DFT results

## α-cristobalite SiO2(101) with 4.9 single silanols per nm², C atom (in C2H7HfO2S; bonded to 3 H and O; one of 2 alike) of the adsorbed product of the step O-Hf(OMe)3* + H2S → O-Hf(OMe)2(SH)* + MeOH (earlier: Hf(OMe)4 monomer binds at O-H and loses OMe as MeOH), coverage 0.61 per nm²
PBEsol ΔSCF on r2SCAN+rVV10 geometries results
remark: its lab check passed, but had no case like this; the product may have lower forms
core-level C 1s binding energy (from the vacuum level of the adsorbate-free surface, calibrated to one measured line): 291.76 eV